Computed values

compound, system, method, remark, TS Ru···C distance (bond cleavage) [Å], C-O bond length in the transition state (forming bond) [Å], "abs(ν_imag) at the TS, rigid slab [1/cm]", net atomic Bader charges summed over the adsorbate in the transition state [e], zero-point vibrational energy correction to the forward reaction barrier [eV]
reaction Ru(chd)(CO)3* + O* → Ru(chd)(CO)2* + CO2* on Ru(0001) precovered with 5.0 O per nm², "1.59 nm² cell, chd: 1,3-cyclohexadiene", rev-vdW-DF2, "the barrier may be too low, as DFT didn't follow the whole path; DFT didn't follow the whole path", 2.06, 1.75, 476, -1.63, -0.03